compound  case  functional  remark  result
AlCl3 adsorbed on Al-terminated θ-CuAl2(001) precovered with 2.2 hexafluoroacetylacetonate groups per square nanometre  1.83 nm² cell, hfac: hexafluoroacetylacetonate  rev-vdW-DF2  the layer rearranges into a lower form than its reference; the search may have missed a lower arrangement of the layer  nearest-neighbour distance from adsorbate Al to surface Al 2.59 Å; minimum adsorbate–surface Cl–Al distance 2.29 Å; largest Al-Cl bond length inside the adsorbate 2.31 Å
AlCl3 adsorbed on Al-terminated RuAl(100) precovered with 14.9 Al per nm²  1.07 nm² cell  rev-vdW-DF2  the layer is metastable  nearest-neighbour distance from adsorbate Al to surface Al 2.56 Å; minimum adsorbate–surface Cl–Al distance 2.29 Å; largest Al-Cl bond length inside the adsorbate 2.36 Å
AlH(iPr-amd) adsorbed on Al-terminated Ni2Al3(10-11)  iPr-amd: N,N'-diisopropylacetamidinate  rev-vdW-DF2  -  nearest-neighbour distance from adsorbate Al to surface Al 2.54 Å; minimum adsorbate–surface C–Al distance 2.08 Å; minimum adsorbate–surface N–Al distance 2.01 Å; adsorbate Al–C bond length 2.50 Å; d<sub>max</sub>(C-C) within the adsorbate 1.53 Å; adsorbate Al–N bond length 1.97 Å
AlH<sub>3</sub>(N(CH<sub>3</sub>)<sub>3</sub>) adsorbate on the Al-terminated (100) surface of NiAl  -  rev-vdW-DF2  -  nearest-neighbour distance from adsorbate Al to surface Al 2.54 Å; minimum adsorbate–surface Al–Ni distance 2.92 Å; minimum adsorbate–surface H–Al distance 1.70 Å; adsorbate Al–N bond length 2.08 Å; largest C-N bond length inside the adsorbate 1.49 Å; largest Al-H bond length inside the adsorbate 1.84 Å